DFT results

We ran LAK on r2SCAN geometries on a Zn atom (bonded to 5 O; to 4 O without the defect; 2.16 Å from the defect) at interstitial H (charge -1; as a hydroxyl; nearest metals Zn at 2.2 Å, Ga at 2.4 Å, Ga at 2.6 Å, In at 2.7 Å and Ga at 3.1 Å) in amorphous InGaZnO4 (remark: such values missed their lab check; a learned potential made the glass; the structure isn't a minimum in HSE06; metals trap two of the electrons, and in HSE06 such forms are almost never as stable as charge +1; includes a lasting rearrangement of the glass) and found that its QCC C_Q for Zn-67 is 22.2 MHz.